Relaxed structures from a DFT study of interstitial Zr at the 30° Shockley partial in Si (Fd-3m)

They can include metastable forms and reference structures, such as a clean host or a free molecule. Learned potentials proposed many of the starting structures, and made any amorphous part.

The defect in the perfect supercell (Si576Zr, charge +2), relaxed in r2SCAN:
577
Lattice="20.0042 -18.8602 0 20.0042 18.8602 0 0 0 15.3993" pbc="T T T"
Si 20.004 -16.498 0
Si 22.227 -15.716 0
Si 15.557 -13.356 -0.001
Si 22.221 -13.36 0
Si 17.78 -12.572 -0.001
Si 24.444 -12.576 0.003
Si 11.114 -10.214 -0.001
Si 17.777 -10.215 -0.001
Si 24.424 -10.219 0.004
Si 13.335 -9.429 -0.001
Si 19.998 -9.429 -0.001
Si 26.643 -9.419 0.029
Si 13.335 -7.073 -0.001
Si 19.999 -7.072 -0.001
Si 8.892 -6.287 -0.001
Si 15.557 -6.288 -0.001
Si 22.22 -6.284 0
Si 28.888 -6.282 0.004
Si 8.891 -3.931 0
Si 15.558 -3.931 -0.001
Si 22.222 -3.927 -0.001
Si 35.581 -3.907 0.009
Si 4.447 -3.146 0
Si 11.113 -3.147 0
Si 17.78 -3.146 -0.001
Si 24.443 -3.139 0
Si 31.098 -3.118 0.029
Si 4.442 -0.79 0
Si 11.113 -0.79 0
Si 17.782 -0.79 -0.001
Si 24.446 -0.782 -0.001
Si 31.113 -0.76 0.003
Si 37.793 -0.772 0.001
Si 0.007 0.007 0
Si 6.665 -0.009 0
Si 13.336 -0.008 0
Si 20.004 -0.002 -0.001
Si 26.668 0.005 0
Si 33.342 0.008 0.003
Si 6.658 2.346 0.001
Si 13.338 2.349 0.002
Si 20.007 2.355 0
Si 26.671 2.362 -0.001
Si 33.34 2.366 0
Si 8.881 3.122 0.001
Si 15.565 3.122 0.003
Si 22.228 3.143 -0.001
Si 28.892 3.149 -0.001
Si 35.564 3.148 0
Si 8.876 5.476 0.009
Si 15.576 5.476 0.008
Si 22.231 5.5 0
Si 28.895 5.506 -0.001
Si 11.107 6.225 0.01
Si 17.792 6.279 0
Si 24.453 6.288 -0.001
Si 31.117 6.289 -0.001
Si 17.811 8.636 0.007
Si 24.455 8.645 -0.001
Si 20.027 9.431 0.003
Si 26.676 9.432 -0.001
Si 20.012 11.788 0.001
Si 26.674 11.788 -0.001
Si 15.614 12.6 0.008
Si 22.233 12.575 -0.001
Si 22.229 14.931 0
Si 17.799 15.733 0.001
Si 11.016 8.556 0.086
Si 13.401 9.382 0.096
Si 13.386 11.908 0.083
Si 18.893 -15.715 1.925
Si 18.889 -13.358 1.924
Si 25.553 -13.364 1.927
Si 14.447 -12.571 1.924
Si 21.112 -12.573 1.925
Si 14.446 -10.214 1.924
Si 21.105 -10.217 1.925
Si 27.761 -10.224 1.942
Si 10.003 -9.429 1.924
Si 16.668 -9.429 1.924
Si 23.324 -9.427 1.931
Si 10.002 -7.072 1.924
Si 16.667 -7.073 1.924
Si 23.331 -7.071 1.923
Si 29.998 -7.066 1.933
Si 12.225 -6.288 1.924
Si 18.889 -6.287 1.924
Si 25.553 -6.281 1.928
Si 5.558 -3.93 1.925
Si 12.224 -3.931 1.925
Si 18.891 -3.931 1.924
Si 25.554 -3.924 1.924
Si 32.229 -3.905 1.941
Si 7.78 -3.146 1.925
Si 14.446 -3.147 1.924
Si 21.112 -3.143 1.924
Si 27.776 -3.138 1.928
Si 34.456 -3.133 1.93
Si 1.113 -0.783 1.925
Si 7.778 -0.79 1.925
Si 14.448 -0.79 1.925
Si 21.115 -0.786 1.924
Si 27.78 -0.78 1.923
Si 34.454 -0.776 1.927
Si 3.336 0 1.925
Si 10.001 -0.008 1.925
Si 16.671 -0.01 1.926
Si 23.336 0.002 1.924
Si 29.999 0.013 1.931
Si 36.678 0.006 1.926
Si 9.998 2.348 1.928
Si 16.677 2.346 1.928
Si 3.331 2.356 1.926
Si 23.339 2.359 1.924
Si 30.005 2.369 1.925
Si 36.674 2.363 1.925
Si 5.553 3.139 1.926
Si 12.225 3.122 1.931
Si 18.896 3.139 1.925
Si 25.56 3.146 1.924
Si 32.228 3.148 1.925
Si 12.226 5.476 1.941
Si 18.901 5.496 1.927
Si 25.563 5.503 1.924
Si 32.229 5.505 1.924
Si 7.772 6.28 1.93
Si 14.45 6.252 1.926
Si 21.122 6.286 1.925
Si 27.784 6.29 1.924
Si 21.129 8.642 1.928
Si 27.786 8.646 1.924
Si 16.704 9.44 1.925
Si 23.348 9.432 1.926
Si 16.693 11.795 1.94
Si 23.343 11.788 1.925
Si 18.913 12.581 1.93
Si 25.564 12.574 1.924
Si 18.9 14.938 1.927
Si 21.122 15.72 1.925
Si 29.971 -9.419 1.973
Si 32.208 -6.258 1.971
Si 14.496 8.61 1.997
Si 20.002 -16.501 3.85
Si 22.224 -15.718 3.85
Si 15.557 -13.356 3.849
Si 22.221 -13.361 3.85
Si 17.78 -12.572 3.849
Si 11.114 -10.214 3.848
Si 17.777 -10.215 3.849
Si 13.335 -9.429 3.849
Si 13.335 -7.073 3.849
Si 20 -7.073 3.848
Si 8.892 -6.287 3.849
Si 15.557 -6.287 3.849
Si 22.221 -6.285 3.849
Si 8.891 -3.931 3.85
Si 15.557 -3.931 3.849
Si 22.223 -3.928 3.849
Si 4.449 -3.143 3.85
Si 11.113 -3.147 3.85
Si 17.78 -3.148 3.849
Si 24.444 -3.14 3.849
Si 4.445 -0.787 3.85
Si 17.783 -0.792 3.85
Si 24.447 -0.783 3.848
Si 0.002 0.003 3.85
Si 6.668 -0.003 3.85
Si 20.004 -0.002 3.849
Si 26.669 0.004 3.849
Si 20.007 2.355 3.849
Si 26.672 2.361 3.848
Si 33.34 2.365 3.85
Si 22.229 3.143 3.849
Si 28.893 3.15 3.85
Si 35.563 3.148 3.85
Si 22.231 5.5 3.849
Si 28.895 5.506 3.849
Si 17.788 6.283 3.85
Si 24.453 6.288 3.849
Si 31.118 6.289 3.849
Si 24.457 8.645 3.85
Si 20.017 9.433 3.85
Si 26.677 9.432 3.849
Si 26.674 11.788 3.849
Si 24.443 -12.575 3.851
Si 24.433 -10.219 3.854
Si 19.998 -9.429 3.85
Si 26.649 -9.428 3.859
Si 26.663 -7.071 3.851
Si 28.883 -6.278 3.853
Si 28.89 -3.921 3.851
Si 35.568 -3.92 3.853
Si 31.108 -3.123 3.858
Si 11.113 -0.791 3.85
Si 31.115 -0.769 3.853
Si 37.788 -0.781 3.85
Si 13.337 -0.01 3.852
Si 33.34 0.008 3.851
Si 13.338 2.345 3.855
Si 6.664 2.353 3.85
Si 8.887 3.136 3.851
Si 15.56 3.131 3.85
Si 8.884 5.493 3.853
Si 15.568 5.488 3.856
Si 11.106 6.278 3.854
Si 11.107 8.635 3.869
Si 17.797 8.64 3.856
Si 13.32 9.442 3.862
Si 13.343 11.797 3.869
Si 20.016 11.79 3.854
Si 15.565 12.584 3.854
Si 22.237 12.576 3.851
Si 22.231 14.933 3.85
Si 17.787 15.723 3.85
Si 18.892 -15.715 5.774
Si 18.889 -13.358 5.774
Si 25.554 -13.363 5.774
Si 14.447 -12.571 5.774
Si 21.111 -12.573 5.774
Si 14.445 -10.214 5.774
Si 21.106 -10.217 5.775
Si 27.772 -10.22 5.774
Si 10.004 -9.429 5.774
Si 16.666 -9.429 5.773
Si 23.326 -9.428 5.776
Si 29.991 -9.426 5.781
Si 10.003 -7.072 5.774
Si 16.668 -7.073 5.774
Si 23.33 -7.072 5.773
Si 30.002 -7.069 5.772
Si 12.225 -6.288 5.774
Si 18.89 -6.288 5.773
Si 25.551 -6.282 5.773
Si 32.22 -6.273 5.781
Si 5.558 -3.929 5.775
Si 12.225 -3.931 5.774
Si 18.891 -3.932 5.773
Si 25.555 -3.925 5.773
Si 32.228 -3.916 5.773
Si 7.781 -3.145 5.774
Si 14.447 -3.148 5.775
Si 21.112 -3.143 5.773
Si 27.775 -3.135 5.773
Si 34.452 -3.134 5.774
Si 1.112 -0.784 5.774
Si 7.779 -0.789 5.774
Si 14.448 -0.791 5.776
Si 21.115 -0.786 5.773
Si 27.781 -0.779 5.773
Si 34.453 -0.778 5.774
Si 3.335 0 5.774
Si 10.002 -0.006 5.775
Si 16.671 -0.008 5.774
Si 23.336 0.002 5.773
Si 30.001 0.012 5.776
Si 36.676 0.005 5.774
Si 16.676 2.349 5.773
Si 3.331 2.356 5.774
Si 10 2.351 5.775
Si 23.34 2.358 5.773
Si 30.005 2.367 5.775
Si 36.674 2.362 5.774
Si 5.553 3.14 5.774
Si 12.223 3.134 5.775
Si 18.896 3.139 5.774
Si 25.561 3.145 5.773
Si 32.228 3.149 5.774
Si 12.224 5.491 5.774
Si 18.9 5.497 5.774
Si 25.563 5.502 5.773
Si 32.229 5.505 5.774
Si 7.771 6.284 5.774
Si 14.445 6.28 5.773
Si 21.121 6.286 5.774
Si 27.784 6.291 5.773
Si 14.457 8.638 5.761
Si 21.126 8.642 5.772
Si 27.787 8.647 5.773
Si 16.676 9.435 5.773
Si 23.347 9.432 5.774
Si 16.679 11.792 5.774
Si 23.344 11.788 5.776
Si 18.901 12.579 5.775
Si 25.566 12.574 5.775
Si 18.898 14.935 5.774
Si 21.12 15.719 5.774
Si 20.002 -16.501 7.699
Si 22.225 -15.717 7.699
Si 15.557 -13.357 7.699
Si 22.221 -13.361 7.698
Si 17.779 -12.572 7.698
Si 24.443 -12.575 7.697
Si 11.114 -10.214 7.699
Si 17.774 -10.216 7.698
Si 24.438 -10.218 7.698
Si 13.336 -9.429 7.699
Si 19.994 -9.429 7.697
Si 26.659 -9.426 7.693
Si 13.335 -7.073 7.699
Si 19.999 -7.073 7.699
Si 26.663 -7.07 7.695
Si 8.893 -6.287 7.699
Si 15.557 -6.288 7.699
Si 22.22 -6.284 7.697
Si 28.881 -6.277 7.688
Si 8.891 -3.93 7.699
Si 15.558 -3.932 7.699
Si 22.221 -3.927 7.698
Si 28.889 -3.921 7.695
Si 35.568 -3.92 7.695
Si 4.448 -3.143 7.699
Si 11.114 -3.146 7.699
Si 17.781 -3.148 7.698
Si 24.442 -3.138 7.696
Si 31.11 -3.132 7.692
Si 4.445 -0.787 7.699
Si 11.113 -0.79 7.699
Si 17.784 -0.792 7.697
Si 24.446 -0.782 7.698
Si 31.116 -0.774 7.697
Si 37.788 -0.781 7.698
Si 0.002 0.002 7.699
Si 6.668 -0.003 7.699
Si 13.336 -0.006 7.7
Si 20.004 -0.002 7.698
Si 26.668 0.005 7.697
Si 33.339 0.007 7.697
Si 6.665 2.353 7.698
Si 13.336 2.352 7.699
Si 20.008 2.355 7.698
Si 26.671 2.362 7.698
Si 33.34 2.364 7.698
Si 8.887 3.136 7.699
Si 15.561 3.128 7.697
Si 22.229 3.143 7.698
Si 35.562 3.147 7.698
Si 28.891 3.153 7.696
Si 8.884 5.493 7.696
Si 15.57 5.485 7.687
Si 22.232 5.499 7.698
Si 28.894 5.508 7.698
Si 11.106 6.277 7.696
Si 17.788 6.282 7.699
Si 24.453 6.288 7.698
Si 31.118 6.29 7.698
Si 11.106 8.632 7.693
Si 17.8 8.64 7.686
Si 24.457 8.644 7.697
Si 13.316 9.445 7.658
Si 20.02 9.433 7.696
Si 26.677 9.432 7.698
Si 13.345 11.799 7.693
Si 20.01 11.789 7.699
Si 26.675 11.788 7.699
Si 15.565 12.583 7.696
Si 22.233 12.576 7.7
Si 22.23 14.932 7.699
Si 17.787 15.722 7.698
Si 14.513 8.598 9.496
Si 18.892 -15.715 9.623
Si 18.889 -13.358 9.623
Si 25.552 -13.365 9.621
Si 14.447 -12.571 9.623
Si 21.111 -12.574 9.622
Si 14.445 -10.214 9.624
Si 21.101 -10.217 9.62
Si 27.767 -10.227 9.613
Si 10.004 -9.429 9.624
Si 16.667 -9.429 9.624
Si 23.319 -9.427 9.614
Si 29.985 -9.417 9.604
Si 10.003 -7.072 9.624
Si 16.667 -7.073 9.624
Si 23.328 -7.071 9.622
Si 29.995 -7.064 9.611
Si 12.225 -6.288 9.624
Si 18.889 -6.287 9.623
Si 25.549 -6.279 9.616
Si 32.21 -6.27 9.604
Si 5.558 -3.929 9.624
Si 12.225 -3.931 9.624
Si 18.89 -3.93 9.623
Si 25.552 -3.923 9.62
Si 32.233 -3.909 9.612
Si 7.781 -3.145 9.624
Si 14.447 -3.147 9.624
Si 21.111 -3.143 9.623
Si 27.773 -3.135 9.615
Si 34.456 -3.133 9.618
Si 1.112 -0.784 9.623
Si 7.779 -0.788 9.623
Si 14.448 -0.79 9.624
Si 21.115 -0.786 9.623
Si 27.779 -0.777 9.622
Si 34.454 -0.775 9.621
Si 3.335 -0.001 9.624
Si 10.002 -0.006 9.624
Si 16.672 -0.01 9.621
Si 23.336 0.002 9.623
Si 29.998 0.018 9.614
Si 36.677 0.005 9.622
Si 16.677 2.344 9.618
Si 3.331 2.356 9.623
Si 10 2.351 9.623
Si 23.339 2.359 9.623
Si 30.003 2.372 9.62
Si 36.673 2.362 9.623
Si 5.554 3.139 9.623
Si 12.223 3.132 9.626
Si 18.896 3.138 9.623
Si 25.56 3.146 9.623
Si 32.228 3.149 9.622
Si 12.22 5.491 9.616
Si 18.901 5.496 9.623
Si 25.563 5.503 9.623
Si 32.229 5.506 9.623
Si 14.452 6.245 9.62
Si 7.772 6.279 9.618
Si 21.122 6.285 9.623
Si 27.784 6.29 9.624
Si 21.131 8.642 9.618
Si 27.786 8.647 9.624
Si 16.712 9.44 9.619
Si 23.349 9.432 9.621
Si 16.678 11.795 9.616
Si 23.343 11.788 9.623
Si 18.903 12.579 9.626
Si 25.565 12.575 9.624
Si 18.898 14.935 9.622
Si 21.121 15.719 9.624
Si 20.001 -16.502 11.548
Si 22.224 -15.719 11.548
Si 15.557 -13.355 11.548
Si 22.219 -13.362 11.548
Si 17.78 -12.572 11.548
Si 24.442 -12.577 11.545
Si 11.113 -10.214 11.549
Si 17.777 -10.215 11.549
Si 24.417 -10.22 11.539
Si 13.335 -9.429 11.549
Si 19.998 -9.429 11.548
Si 26.632 -9.417 11.509
Si 13.335 -7.073 11.549
Si 19.998 -7.072 11.548
Si 26.65 -7.062 11.547
Si 8.892 -6.287 11.549
Si 15.557 -6.288 11.549
Si 22.219 -6.284 11.547
Si 28.875 -6.273 11.523
Si 8.891 -3.931 11.549
Si 15.558 -3.931 11.549
Si 22.221 -3.927 11.548
Si 28.878 -3.911 11.546
Si 35.568 -3.92 11.539
Si 4.449 -3.143 11.549
Si 11.113 -3.147 11.549
Si 17.78 -3.146 11.548
Si 24.442 -3.138 11.546
Si 31.091 -3.109 11.509
Si 4.446 -0.786 11.548
Si 11.113 -0.791 11.549
Si 17.783 -0.79 11.548
Si 24.446 -0.782 11.548
Si 31.111 -0.753 11.539
Si 37.786 -0.782 11.547
Si 0.002 0.001 11.548
Si 6.669 -0.003 11.549
Si 13.336 -0.008 11.549
Si 20.004 -0.002 11.548
Si 26.667 0.006 11.547
Si 33.342 0.009 11.544
Si 13.338 2.348 11.548
Si 6.665 2.354 11.547
Si 20.007 2.355 11.548
Si 26.671 2.363 11.548
Si 33.34 2.367 11.547
Si 8.891 3.134 11.549
Si 15.565 3.12 11.543
Si 22.228 3.143 11.548
Si 28.892 3.149 11.548
Si 35.564 3.148 11.548
Si 8.883 5.493 11.54
Si 15.576 5.475 11.543
Si 22.232 5.5 11.548
Si 28.895 5.506 11.549
Si 17.792 6.28 11.549
Si 24.453 6.288 11.548
Si 31.117 6.289 11.549
Si 11.086 8.639 11.51
Si 17.812 8.637 11.543
Si 24.455 8.645 11.548
Si 13.491 9.318 11.451
Si 20.028 9.432 11.542
Si 26.676 9.432 11.549
Si 13.331 11.815 11.512
Si 20.014 11.788 11.548
Si 26.674 11.788 11.549
Si 22.235 12.576 11.549
Si 22.231 14.933 11.548
Si 17.79 15.72 11.548
Si 11.113 6.276 11.55
Si 15.568 12.577 11.55
Si 29.972 -7.048 13.448
Si 14.578 8.553 13.437
Si 18.895 -15.713 13.474
Si 18.89 -13.357 13.473
Si 25.541 -13.373 13.473
Si 14.447 -12.571 13.473
Si 21.113 -12.572 13.473
Si 27.631 -10.263 13.462
Si 14.445 -10.215 13.473
Si 21.107 -10.216 13.473
Si 10.003 -9.429 13.474
Si 16.667 -9.43 13.474
Si 23.328 -9.426 13.473
Si 10.002 -7.072 13.474
Si 16.667 -7.073 13.474
Si 23.327 -7.07 13.473
Si 12.225 -6.288 13.474
Si 18.889 -6.287 13.473
Si 25.547 -6.278 13.474
Si 5.558 -3.929 13.474
Si 12.224 -3.931 13.474
Si 18.89 -3.93 13.473
Si 25.551 -3.922 13.472
Si 32.223 -3.767 13.462
Si 7.78 -3.146 13.474
Si 14.447 -3.147 13.474
Si 21.112 -3.142 13.473
Si 27.771 -3.133 13.473
Si 34.489 -3.119 13.474
Si 1.111 -0.785 13.473
Si 7.778 -0.789 13.474
Si 14.448 -0.79 13.474
Si 21.114 -0.786 13.473
Si 27.778 -0.776 13.473
Si 34.458 -0.761 13.473
Si 3.334 -0.003 13.473
Si 10.002 -0.008 13.474
Si 16.671 -0.008 13.473
Si 23.336 0.002 13.473
Si 30 0.01 13.473
Si 36.685 0.011 13.473
Si 9.999 2.349 13.475
Si 16.676 2.348 13.473
Si 3.327 2.354 13.473
Si 23.339 2.359 13.473
Si 30.005 2.367 13.473
Si 36.675 2.367 13.473
Si 5.551 3.131 13.474
Si 12.224 3.128 13.474
Si 18.896 3.138 13.473
Si 25.56 3.146 13.473
Si 32.228 3.147 13.473
Si 12.226 5.485 13.475
Si 18.903 5.494 13.474
Si 25.562 5.503 13.473
Si 32.228 5.505 13.473
Si 7.77 6.245 13.475
Si 14.46 6.223 13.475
Si 21.123 6.286 13.473
Si 27.784 6.29 13.473
Si 21.127 8.642 13.472
Si 27.785 8.646 13.473
Si 16.735 9.44 13.474
Si 23.347 9.431 13.473
Zr 12.227 10.215 13.48
Si 16.686 11.792 13.474
Si 23.343 11.788 13.474
Si 18.907 12.579 13.473
Si 25.565 12.574 13.474
Si 18.899 14.936 13.474
Si 21.122 15.719 13.473
Si 29.836 -9.539 13.554
Si 32.271 -6.087 13.554
Si 26.658 -7.064 15.396
Si 28.883 -3.919 15.395
